Simulation summary

Calculations on the bond scission of adsorbed CH3C(O)CHC(CH2)O that gives CH2C(O)CHC(CH2)O* and H* on molybdenum (111) with harmonic transition-state theory on r2SCAN+rVV10//rev-vdW-DF2 (remark: the same calculation in rev-vdW-DF2 missed its lab check on barriers) yield a log10 of the forward rate constant in s⁻¹ (200 °C) of 11.2, a log10 of the forward rate constant in s⁻¹ (300 °C) of 11.4, a log10 of the forward rate constant in s⁻¹ (400 °C) of 11.6 and a log10 of the backward rate constant in s⁻¹ (300 °C, per site at unit coverages) of 6.2.

With harmonic transition-state theory on r2SCAN+rVV10//rev-vdW-DF2, we obtain for H transfer from adsorbed CH3OH to adsorbed acac, giving Hacac* + CH3O*, on Ru(0001) (Hacac: acetylacetone (enol), acac: acetylacetonate) (remark: the same calculation in rev-vdW-DF2 missed its lab check on barriers) a log10 of the forward rate constant in s⁻¹ (200 °C, per site at unit coverages) of 11.7, a log10 of the forward rate constant in s⁻¹ (300 °C, per site at unit coverages) of 11.7, a log10 of the forward rate constant in s⁻¹ (400 °C, per site at unit coverages) of 11.8 and a log10 of the backward rate constant in s⁻¹ (300 °C, per site at unit coverages) of 11.4.